First-principles data

At the r2SCAN meta-GGA level, Fe substituting for Co (site 1 of 2) in Mn2IrCo2PtAl2 (space group P-4m2) (1 in 8) shows a D(E) averaged from about 0.4 eV below to about 0.4 eV above EF of 0.403 states/eV per atom, a spin polarization near EF of 25.04 %, a total spin magnetic moment of the cell of 39.44 Bohr magnetons and a maximum atom-resolved spin moment of 3.526 Bohr magnetons.
According to vdW-DF-C09, LaYP2 (space group R-3m) (remark: doubtful: it includes the strain energy of another functional's geometry) has an enthalpy of formation of -1.6 eV per atom.